Computed values

Formula & Space group & Case & Functional & Remark & Result & measured \\
\hline
tetragonal NiCoMn2 & #123 & - & MEAM (force field) & doubtful: it relaxed to a cell whose proportions differ from the given one's by over 8% & volume per atom 11.5 A^3/atom & - \\
rhombohedral AlZnScO4 & #160 & - & MACE-MPA-0 (machine-learned potential) & - & single-crystal elastic constant C44 58.72 GPa; Poisson's ratio (Hill) 0.327; longitudinal wave velocity of the polycrystalline aggregate 7.805 km s⁻¹; isotropic aggregate VS 3.961 km s⁻¹; θD from the mean sound velocity 591.8 K & - \\
tetragonal perovskite HfSrO3 & - & Sc-on-Hf substitution (ScHf), 1 in every 8 substituted & PBE & doubtful: the moment doesn't fit the electron count, so bands are partly filled on this k-mesh & net magnetic moment of the simulation cell (spin only) 0.763 Bohr magnetons; maximum local spin moment 0.062 Bohr magnetons & - \\
orthorhombic CoFe2 & #69 & (100) slab, 4.2 Å thick film & LDA & - & WF 3.82 eV & - \\
CdZn3O4 & P3m1 & (11-20) surface, 8.2 Å film & PBEsol & - & ⟨dNN⟩ 1.945 angstrom; film thickness (nucleus to nucleus) 7.253 angstrom; minimum atomic pair distance r_min 1.849 angstrom & - \\
ordered Zr0.75Ti0.25S2 & - & freestanding sheet & PBEsol & - & electron affinity (EA) 5.58 eV & - \\
tetragonal GaHf2Sb3 & #115 & neutral Sb antisite on the Hf site (SbHf), 24-atom supercell & PBEsol & - & electronic DOS in a window of about ±0.4 eV centered on the Fermi energy 0.398 states/eV per atom & - \\
HfZr2Se6 & C2/m & sheet, 2 layers & HSE06@PBE & - & ionization energy 5.89 eV & - \\
dolomite-type CdMgC2O6 & #148 & Li-on-Mg substitution (LiMg), 1 in every 4 substituted & PBE+D3 & doubtful: it includes the strain energy of another functional's geometry & substitution energy 2.96 eV & - \\
zinc blende ScN & - & (110) slab, 10.3 Å thick film & r2SCAN & - & surface energy σ 1.73 J/m² & - \\
cubic diamond (C) & - & substitutional Si (SiC), 1 in every 54 substituted & PET-MAD-S 1.6+D3(BJ) (machine-learned potential) & - & substitution energy 4.34 eV & - \\
trigonal PtSnSSe3 & #156 & Bi-on-S substitution (BiS), 1 in every 4 substituted & vdW-DF-C09 & doubtful & electronic DOS in a window of about ±0.4 eV centered on the Fermi energy 0.223 states/eV per atom & - \\
Sr2H3I & P-3m1 & Se substituting for I, 1 in 4 & RPBE & doubtful: the moment doesn't fit the electron count, so bands are partly filled on this k-mesh & net magnetic moment of the simulation cell (spin only) 0.541 Bohr magnetons; maximum local spin moment 0.025 Bohr magnetons & - \\
rhombohedral ordered Sn0.2Si0.8C & #160 & neutral Sn antisite on the Si site (SnSi) (site 4 of 4), 40-atom supercell & PBEsol & - & mean outward NN displacement Δr around the defect 0.172 angstrom; maximum atomic displacement in the host lattice 0.204 angstrom & - \\
GeSb2Se4 & R3m & As substituting for Se (next to 6 Sb), 1 in 16 & r2SCAN+rVV10 & doubtful: it includes the strain energy of another functional's geometry & substitution energy 0.85 eV & - \\
tetragonal PtLi2H4 & #139 & Cu-on-Pt substitution (CuPt), 1 in every 4 substituted & PBE & - & calculated width of the largest electronic gap close to EF 0.983 eV; calculated gap between the highest occupied and lowest unoccupied levels 0.000 eV & - \\
Mg2AlNbO6 & R3 & - & SevenNet-0 (machine-learned potential) & - & Voigt–Reuss–Hill shear modulus 73.59 GPa; VRH Young's modulus 191.1 GPa; single-crystal elastic constant C11 286.9 GPa; single-crystal elastic constant C12 124.9 GPa; single-crystal elastic constant C13 89.97 GPa; single-crystal elastic constant C33 250.2 GPa & - \\
1T-SnSe2 & #164 & freestanding sheet, number of layers: 3 & HSE06@PBE & - & electron affinity (EA) 5.14 eV & SnSe2 (P-3m1): electron affinity = 5.18 eV (n-type) \\
ullmannite-type NiSbSe & - & neutral Ni antisite on the Se site (NiSe), 24-atom supercell & PBEsol & - & electronic DOS in a window of about ±0.4 eV centered on the Fermi energy 0.534 states/eV per atom & - \\
δ′-Ti2N & I41/amd & - & PBE & - & electronic DOS in a window of about ±0.4 eV centered on the Fermi energy 0.472 states/eV per atom & - \\
YSc3Si6N8O6 & Cm & - & LDA & doubtful: it includes the strain energy of another functional's geometry & E_mix (ref. Y2Si3N4O3 and Sc2Si3N4O3, both P-421m) 0.921 meV per atom & - \\
ordered Sn0.5Si0.5 & - & (100)-oriented slab, about 11 Å thick, with aluminum in place of the outermost silicon & PBE & - & WF 4.18 eV & - \\
In3P2As & I4/mmm & (100) surface, 3.9 Å film & PBEsol & doubtful & WF 4.62 eV & - \\
cubic Li4Ag3NaS4 & #215 & - & HSEsol & - & calculated bandgap 2.02 eV & - \\